With GGA-PBEsol, we obtain for NiCuSn (I4/mmm) an electronic DOS in a window of about ±0.2 eV centered on the Fermi energy of 0.416 states/eV per atom.
With GGA-PBEsol, we obtain for CoPdGe4 (R-3m) (-3% biaxial strain in the (0001) plane) an electronic DOS in a window of about ±0.2 eV centered on the Fermi energy of 0.345 states/eV per atom and an average in-plane stress (tensile positive) of -2.559 GPa.
With GGA-PBEsol, we obtain for Nb₂Ge₃ (I4/mmm, tetragonal) an electronic DOS in a window of about ±0.2 eV centered on the Fermi energy of 0.525 states/eV per atom, a ħω_p (directional average) of 3.845 eV, an unscreened plasma energy in the basal plane of 3.106 eV, a c-axis unscreened plasma energy of 5.007 eV, a direction-averaged ρλ of 17.01 10⁻¹⁶ Ω m² and a product of resistivity and electron mean free path in the ab plane of 21.93 10⁻¹⁶ Ω m².
With r2SCAN+rVV10, we obtain for Al₃NiRhRu (P4mm, tetragonal) an electronic DOS in a window of about ±0.2 eV centered on the Fermi energy of 0.259 states/eV per atom, a ħω_p (directional average) of 4.429 eV, an unscreened plasma energy in the basal plane of 4.691 eV, a c-axis unscreened plasma energy of 3.853 eV, a direction-averaged ρλ of 16.60 10⁻¹⁶ Ω m² and a product of resistivity and electron mean free path in the ab plane of 13.82 10⁻¹⁶ Ω m².